- the gas-phase dissociation NbO2(OH) → NbO2 + OH: ωB97M-V//ωB97X-D3(BJ) (remark: not checked against measurements) BDE at 0 K 5.02 eV